1. Al2LiSbTe2(001) surface (I-4m2): r²SCAN+rVV10 surface energy 0.44 J m-2
2. ordered OsGe0.5Si0.5(210) surface (P2_1): r²SCAN (remark: may be polar) surface energy 2.12 J m-2
3. SiTh(010) surface (Cmcm): r²SCAN surface energy 1.22 J m-2
4. BCaNi4(20-21) surface (P6/mmm), non-spin-polarized: GGA-PBEsol surface energy 2.02 J m-2
5. MnNi3Al4 (R-3m), (0001) surface: r²SCAN surface energy 1.75 J m-2
6. As7CGeIn7S32(100) surface (P1): r²SCAN (remark: may be polar) surface energy 0.30 J m-2
7. CsDyS2(0001) surface (P6_3/mmc), another termination: r²SCAN+rVV10 (remark: may be polar) surface energy 1.41 J m-2
8. CuLa15O24(111) surface (I4/m): r²SCAN (remark: perhaps lowered by a distortion) surface energy 0.78 J m-2